First-principles data

## an O vacancy near the interface of HfO2/SiO2 on Si(001), 0.7 Å into the amorphous SiO2 from interface 1, the upper (001) face of Si against SiO2, total charge 0, reaction: Si-Si + HF → Si-F + H-Si
DFT (r2SCAN) results
remark: one path at one site in one model; an end point may not be fully relaxed; the reactants have a lower arrangement; only H's modes are counted; not checked against measurements
ΔE_ZPE‡ (forward, H): -0.159 eV
ZPE correction to the forward barrier (D): -0.113 eV
ΔZPE‡_rev (H): -0.114 eV
ΔE_ZPE,rev (D): -0.080 eV
zero-point vibrational energy (ZPVE) correction to the energy of reaction, with H: -0.046 eV
ΔZPE of reaction for D: -0.032 eV

## clean Mo(110), surface Mo atom (bonded to 2 H and 10 Mo, and to As of the adsorbate; 0.1 Å above the adsorbate-free surface's top heavy atom) beside reacted AsH3 (split into As (on Mo) and 3 × H (on Mo)), adsorbed at an areal density of 0.89/nm²
PBEsol ΔSCF on r²SCAN+rVV10 geometries results
remark: its lab check passed, but had no case like this; other products may be lower
Mo 3d5/2 BE (vs. EF, one-point calibration to experiment): 227.90 eV
binding energy offset of the molybdenum 3d5/2 photoemission peak from the substrate's own peak: 0.00 eV

## Ga2O3 in the amorphous phase, O atom (neighbours Ga at 1.85 Å (which has 4 O), Ga at 1.86 Å (4 O), Ga at 1.88 Å (4 O)), defect-free quenched configuration #2
LAK ΔSCF on r²SCAN geometries results
remark: not checked against measurements; a learned potential made the glass
O 1s XPS binding energy shift vs. the mean over O atoms in the defect-free film: 0.38 eV

## defect complex V_In + 3 H near the heterointerface of an amorphous Al2O3 film on amorphous In3GaZn2O8, in the amorphous In3GaZn2O8, 2.3 Å away from interface 1
HISS results
remark: one site in one model; the defect moves or rebonds away from this site; not checked against measurements
EB (positive = exothermic binding) from 3 atomic H, same charge +1 on both sides of the reaction: 12.91 eV
E_bind(3 H) referenced to free atoms, positive for binding, at EF = midgap of a-In3GaZn2O8: 13.64 eV

## Si-centred dangling bond with O₂Si back-bonds near the interface of SiO2 on Si(001), model #2, in the amorphous SiO2, 0.9 Å away from interface 1
hybrid DFT (HSE06) results
remark: one site in one model; one charge is only metastable; the defect moves or rebonds away from this site; a nearby site is lower; a lower state of another sort isn't counted; this method missed its lab check
+1/0 CTL with respect to the VBM of Si: 1.75 eV
+1/-1 CTL with respect to the VBM of Si: 1.53 eV

## self-trapped holes (a peroxide at charge +2) in amorphous In-Ga oxide (In:Ga = 1:1), on atoms within a few Å of an O site at the top of the valence band, originally bonded to Ga at 1.82 Å, Ga at 1.88 Å, In at 2.26 Å
HSE06 (relaxed in HSE06) results
remark: a learned potential made the glass; not checked against measurements, and a related check on crystals missed; one site in one model
transition level (2+/0) below Ec: 1.91 eV
double donor level (2+/+) below Ec: 1.66 eV
donor level (+/0) below Ec: 2.16 eV
transition level (2+/0) above Ev: 0.93 eV
double donor level (2+/+) above Ev: 1.17 eV
donor level (+/0) above Ev: 0.68 eV

## aminated monoclinic HfO2(001), with 3.8 bridging NH2 and 3.8 bridging OH per nm², after replacing 2.8 NH2 per nm² by F, 1.05 nm² cell
r²SCAN+rVV10 results
remark: the starting surface has a lower form
N_broken (back bonds, per cell): 0.0

## W-doped polar orthorhombic (Pca2_1) Hf0.5Zr0.5O2 with W on 12.5% of the cation sites and compensating vacancies on 6.25% of the cation sites, stress-free, one Zr14Hf12W4O64 SQS, monodomain, 1 = long axis, 3 = polarization direction with fluorite as the nonpolar reference
DFT (LDA) results
remark: not checked against measurements; functionals disagree widely
effective d33,f of a film clamped by its substrate, along c: -16.81 pm/V

## clean W(110), surface W atom (bonded to 2 H and 10 W, and to C and Hf of the adsorbate; 0.1 Å above the adsorbate-free surface's top heavy atom) beside reacted HfCp2Cl2 (split into C10H9ClHf (on W), H (on W) and Cl (on W)), adsorbed at an areal density of 0.88/nm²
r²SCAN on r²SCAN+rVV10 geometries results
remark: other products may be lower
ground-state partial charge on W from Bader analysis: 0.14 e
Bader atomic charge q(W) in the core-hole final state, hole charge counted: -0.43 e

## As dangling bond (backed by one Al, one Ga and one In) with added H near the interface of Al2O3 on As-terminated In0.5Ga0.5As(001), 0.8 Å from interface 2 on the In0.5Ga0.5As side, bottom As-terminated In0.5Ga0.5As(001) surface in contact with Al2O3
DFT (r2SCAN) results
remark: one site in one model; the defect moves or rebonds away from this site; a lower structure may be missing; not checked against measurements
binding energy (positive if bound) relative to interstitial H 9.1 Å into the In0.5Ga0.5As (Fermi level at the VBM of In0.5Ga0.5As): 0.87 eV
binding energy (positive if bound) relative to interstitial H 9.1 Å into the In0.5Ga0.5As (Fermi level at mid-gap of In0.5Ga0.5As): 1.07 eV

## free-standing monolayer 1H-MoS2 with one S vacancy in the upper face, at 2% biaxial tension, simulation cell: periodic layer of 80 atoms
HSE06+rVV10 on r²SCAN+rVV10 geometries results
highest filled level relative to the vacuum (upper face): -6.25 eV
lowest empty level relative to the vacuum (upper face): -4.80 eV

## an O vacancy near the interface of amorphous HfO2 on amorphous SiO2, 1.5 Å into the amorphous SiO2 from interface 1, total charge +1, reaction: H in the O vacancy → the vacancy + H on a nearby anion
r²SCAN + harmonic transition-state theory results
remark: one path at one site in one model; more than one step, with one saddle converged; only H's modes are counted; no tunnelling; not checked against measurements
kH/kD for the forward reaction at 125 °C: 2.0
kH/kD for the forward reaction at 400 °C: 1.7
kH/kD for the reverse reaction at 125 °C: 3.8
kH/kD for the reverse reaction at 400 °C: 2.4

## amorphous InGaZnO4 (cooled at 3 K/ps), O atom (bonded to 1 In and 3 Ga; to 3 Ga without the defect; 2.63 Å from the defect) at an O vacancy (charge +2; the missing O was bonded to 2 In and 2 Ga; nearest metals Ga at 2.0 Å, Ga at 2.3 Å, In at 2.5 Å, In at 2.5 Å and Ga at 3.0 Å)
LAK on r²SCAN geometries results
remark: such values missed their lab check; a learned potential made the glass
electric quadrupole coupling constant C_Q of the O-17 nucleus: 1.75 MHz

## Al, substitutional W
DFT-PBEsol results
remark: this method missed its lab check
elastic dipole P, with Pij = P δij (positive for expansion of the host): -2.6 eV

## gaseous Pd(O2CH), name: (formato)palladium
binary-encounter-Bethe (BEB) theory on Hartree-Fock orbitals with an ωB97M-V threshold results
remark: not checked against measurements; Hartree-Fock's electronic state may differ from DFT's
peak total electron-impact ionisation cross-section: 9.92 Å²
energy of the electron-impact ionisation cross-section maximum: 92 eV

## dissociation of adsorbed CH3CH2CH2CH2 into adsorbed CH3CH2CH2CH and H on Ir(111)
harmonic transition-state theory on r²SCAN+rVV10//rev-vdW-DF2 results
remark: the same calculation in rev-vdW-DF2 missed its lab check on barriers
base-10 logarithm of the forward reaction rate constant in s⁻¹ at 200 °C: 10.9
base-10 logarithm of the forward reaction rate constant in s⁻¹ at 300 °C: 11.3
base-10 logarithm of the forward reaction rate constant in s⁻¹ at 400 °C: 11.6
300 °C reverse rate constant per site at unit coverages, log10(k/s⁻¹): 8.2

## CH3I* on Al-terminated Al3Ti(110)
rev-vdW-DF2 results
shortest I–Al bond length between adsorbate and surface: 3.00 Å
length of the longest C-H bond within the adsorbed species: 1.10 Å
intramolecular C–I bond length of the adsorbed species: 2.17 Å

## clean RuAl(110), Co atom (in C10H9Co2O4; bonded to 4 C and Co, and to 2 Al and Ru of the surface) of reacted dicobalt hexacarbonyl tert-butylacetylene (split into C10H9Co2O4 (on Al and Ru), 2 × CO (on Ru) and H (on Ru)), adsorbed at an areal density of 1.00/nm²
r²SCAN on r²SCAN+rVV10 geometries results
remark: other products may be lower
ground-state partial charge on Co from Bader analysis: 0.14 e
Bader atomic charge q(Co) in the core-hole final state, hole charge counted: 0.10 e
screening electrons gained by the adsorbate with the core hole (Bader count, which overstates charge transfer): 0.88

## dissociative electron attachment to gas-phase Ru(CO)3(PF3) forming PF3⁻ and Ru(CO)3
r²SCAN-D4//ωB97X-D3(BJ) results
remark: not checked against measurements
thermochemical threshold Eth(0 K): 1.93 eV

## added hydrogen atom in amorphous Cu50Zr50, lowest-energy site, averaged over cells
DFT (r2SCAN) results
remark: a learned potential made the glass
distance from H to the nearest host atom: 2.03 Å
coordination number of H: 4

## polar o-HfO2 with 18.8% of the cations replaced by Nd and 4.69% of the O sites left vacant as compensation, zero pressure, one Hf26Nd6O61 SQS
hybrid DFT (HSE06) results
remark: not checked against measurements; the polar phase is strongly distorted
mean optical dielectric constant: 4.29

## N_W defect 1.2 Å beneath the Si-terminated surface of tetragonal WSi2(112), N moves off-site on relaxation
rev-vdW-DF2 results
remark: this method missed its lab check on pure metals
ΔE_sub (N from NH3(g) − 3/2 H2(g), W to W(s)): 2.26 eV
energy of the impurity at this site relative to the same kind of site 5.1 Å deep (negative means more stable here): -2.05 eV

## gas-phase ion-pair formation e⁻ + Ru(CNMe) → Ru⁺ + CNMe⁻ (as loosely held pieces) + e⁻, CNMe: methyl isocyanide
PBE0-D3(BJ)//ωB97X-D3(BJ) results
remark: not checked against measurements; an atom's spin-orbit lowering may be too small
thermochemical threshold Eth(0 K): 9.56 eV

## a single Rh adatom on Rh(111) under 1.5% of biaxial compression
r²SCAN+rVV10 results
remark: this method missed its lab check on metal adatoms; the slab's magnetism may be an artefact
adatom adsorption energy, E_ads = E(slab+atom) − E(slab) − E(atom): -4.139 eV